| Compound | Space group | System | Method | Remark | Result |
|---|---|---|---|---|---|
| rhombohedral Ta$_{3}$Nb$_{3}$Co$_{7}$ | R3m | substitutional Sn on the Ta site (16-fold site), 1 in 12 | HSE06 | doubtful: it includes the strain energy of another functional's geometry | substitution energy -0.12 eV |
| NbCu2 | - | (110) film, about 10 Å thick ({100} on the underlying cubic axes) | vdW-DF-cx | - | work function 4.42 eV |
| tetragonal SrAgCuSi$_{2}$ | I-4m2 | substitutional Cd on the Ag site, 1 in 5 | HSE06 | - | substitution energy 0.02 eV |
| monoclinic CoCrS$_{2}$Br$_{2}$ | P2$_{1}$/m | two-dimensional crystal, 1 layer | vdW-DF | - | calculated band gap 0.19 eV |
| trigonal Co$_{6}$NiGe$_{4}$ | P3m1 | neutral Ge vacancy (next to 10 Co), 33-atom cell | PBEsol | - | density of states within about 0.4 eV of the Fermi level 1.116 states/eV per atom; spin polarisation near the Fermi level -37.58 %; net spin moment of the cell 13.66 μB; largest spin moment on one atom 1.331 μB |
| trigonal V$_{2}$W | P-3m1 | (10-10) surface plane, 11.0 Å film | LDA | - | work function 4.15 eV |
| SnGeSi2O8 | P-4 | neutral O vacancy (next to 1 Si), 24-atom cell | HSE06 | - | calculated widest gap near the Fermi level 5.211 eV; calculated gap between filled and empty levels 5.211 eV |
| CsUAuSe3 | Cmcm | - | HSE06 | - | net magnetic moment 0.33 μB/atom |
| YCuP | - | film, in (11-20) orientation,, about 8 Å thick (on the ordered crystal's own axes), with Au for the outermost Cu | PBEsol | - | mean distance to the nearest neighbour 2.471 Å; height between the outermost atoms 6.584 Å; distance from a replaced site to the nearest atom of the rest of the film 2.455 Å |
| trigonal InAl$_{3}$N$_{2}$As$_{2}$ | P3m1 | (11-20) surface plane, 9.1 Å film | HSE06 | - | ionization energy 5.13 eV |
| monoclinic Pt$_{3}$SeS$_{5}$ | Cm | two-dimensional crystal, 1 layer | rev-vdW-DF2 | doubtful | ionization energy 6.13 eV |
| tetragonal MgAu$_{5}$Cu$_{4}$ | P4/mmm | (110) surface plane, 9.0 Å film | HSE06 | doubtful: it includes the strain energy of another functional's geometry | surface energy 0.92 J/m2 |
| CsRb3Cu2As2 | Pm | - | r²SCAN+D4 | - | calculated widest gap near the Fermi level 1.186 eV; calculated gap between filled and empty levels 1.186 eV |
| rhombohedral Ti$_{2}$Ru$_{4}$PtAl$_{3}$ | R3m | neutral Ru vacancy (site 2 of 4), 30-atom cell | r2SCAN | - | density of states within about 0.4 eV of the Fermi level 0.369 states/eV per atom |
| NiAl12 | Im-3 | (001) surface, 11.2 Å film | HSE12s | doubtful: it includes the strain energy of another functional's geometry | surface energy 0.97 J/m2 |
| tetragonal Zr$_{2}$TiO$_{6}$ | P4$_{2}$/mnm | (100) surface plane, 7.1 Å film | r²SCAN+D3(BJ)-ATM | - | ionization energy 7.78 eV |